r2SCAN meta-GGA predicts that HfTaIr6 in Fm-3m has a net magnetic moment of 0.00 μB/atom.
DFT (PBEsol) gives LiRuAl₂ in #123 a net magnetic moment of 0.00 μB/atom.
r2SCAN meta-GGA predicts that ThNiGe in #194 has a net magnetic moment of 0.00 μB/atom.
r2SCAN+U+rVV10 predicts that NiV₂O₆ in #12 has a net magnetic moment of 0.00 μB/atom.
r2SCAN meta-GGA predicts that Cd₂Pb₃Bi in #141 has a net magnetic moment of 0.00 μB/atom.
r2SCAN+rVV10 predicts that CuMnP₂S₆ in #5 has a net magnetic moment of 0.00 μB/atom.
r2SCAN meta-GGA gives CaWO₄ in #88 a net magnetic moment of 0.00 μB/atom.
r2SCAN meta-GGA predicts that CsMg₄Sb₂O₆F₇ in #149 has a net magnetic moment of 0.00 μB/atom.
r2SCAN meta-GGA gives ScPd₄P₂ in #136 a net magnetic moment of 0.00 μB/atom.
r2SCAN+rVV10 predicts that RbLaZn₂Sb₂O in #129 has a net magnetic moment of 0.00 μB/atom.
r2SCAN meta-GGA predicts that Ta21O25 in Cmmm has a net magnetic moment of 0.00 μB/atom.
r2SCAN meta-GGA predicts that SrPd3Se4 in Pm-3n has a net magnetic moment of 0.00 μB/atom.
r2SCAN meta-GGA predicts that Sr5Ta6O20 in P-1 has a net magnetic moment of 0.00 μB/atom.
r2SCAN meta-GGA gives Co₁₀Te₃ in #194 a net magnetic moment of 1.53 μB/atom.
r2SCANh predicts that Ag₂₄CAs₇HS₃₁ in #8 has a net magnetic moment of 0.00 μB/atom.
r2SCAN meta-GGA gives Si22BAsO48 in C2 a net magnetic moment of 0.00 μB/atom.
r2SCAN meta-GGA gives CeOs2B2 in Fddd (remark: the magnetic order is undecided) a net magnetic moment of 0.10 μB/atom.
r2SCAN+U gives Ba₆Mg₂MnHfMo₂O₁₈ in #139 a net magnetic moment of 0.00 μB/atom.
r2SCAN meta-GGA predicts that Rh₄Ga₃Sn in #123 has a net magnetic moment of 0.00 μB/atom.
r2SCAN meta-GGA gives Fe2Co3Ga in P-3m1 a net magnetic moment of 1.67 μB/atom.
r2SCAN meta-GGA gives gamma-TeO₂ a net magnetic moment of 0.00 μB/atom.
HSE06 hybrid DFT gives AgAuInGaO₄ in #51 a net magnetic moment of 0.00 μB/atom.
r2SCAN meta-GGA predicts that TaMoN₂ in #12 has a net magnetic moment of 0.00 μB/atom.
DFT (PBEsol) gives Th₃Pd₂₀Ge₆ in #225 a net magnetic moment of 0.00 μB/atom.
r2SCAN meta-GGA predicts that Zr₆RuTe₂ in #189 has a net magnetic moment of 0.00 μB/atom.
r2SCAN+U+rVV10 gives Cs2Ni5Co2O6(AsO4)2 in P-1 (remark: the magnetic order is undecided) a net magnetic moment of 0.24 μB/atom.
r2SCAN meta-GGA gives BiSc(BO₃)₂ in #148 a net magnetic moment of 0.00 μB/atom.
r2SCAN meta-GGA predicts that Ag10Tc(PO4)4F in I-4 (remark: the magnetic order is undecided) has a net magnetic moment of 0.12 μB/atom.
r2SCAN+rVV10 predicts that K₂Sr₁₄Ge₃Te₉ in #146 has a net magnetic moment of 0.00 μB/atom.
r2SCAN meta-GGA predicts that YbY₂HfSe₆ in #146 has a net magnetic moment of 0.00 μB/atom.
r2SCAN meta-GGA predicts that Ac2Ni2Ga in Immm has a net magnetic moment of 0.00 μB/atom.
revTPSS gives Ti₆N₇ in #8 a net magnetic moment of 0.00 μB/atom.